Calculated properties

When ordered InAs0.25Sb0.75 (Pmm2, No. 25) (+2% biaxial strain in the (001) plane) is calculated with r2SCAN, the longest distance from Sb to its first shell of neighbours is 2.876 Å and the strain normal to the (001) plane is -2.283 %.
When InAu2Sb (Pm, No. 6) (+0.75% uniaxial strain along [010]) is calculated with r2SCAN, the longest distance from Sb to its first shell of neighbours is 2.904 Å and the mean transverse strain is -0.288 %.